DFT results

r2SCAN+rVV10 run on B₂H₆ adsorbate on non-crystalline SiO₂ with an areal density of 4.1 OH groups per nm², coverage 0.69 × 10¹⁴ cm⁻², molecular state (remark: one small patch, and a learned potential made the glass; the surface is metastable, as it has a lower form) finished: deformation energy of the surface = 0.01 eV, deformation energy of the adsorbate = 0.01 eV, interaction energy of the deformed adsorbate and surface = -0.41 eV, nonlocal dispersion term of the adsorption energy = -0.20 eV
r2SCAN+rVV10 run on SiH₃Cl/Si(100)-(2×1) with OH and H on opposite ends of each dimer and every OH on the same side of the row, coverage 0.85 × 10¹⁴ cm⁻², molecular state finished: deformation energy of the surface = 0.04 eV, deformation energy of the adsorbate = 0.02 eV, interaction energy of the deformed adsorbate and surface = -0.46 eV, nonlocal dispersion term of the adsorption energy = -0.20 eV, zero-point energy change on adsorption = 0.04 eV, highest harmonic wavenumber of the adsorbate = 2276 cm-1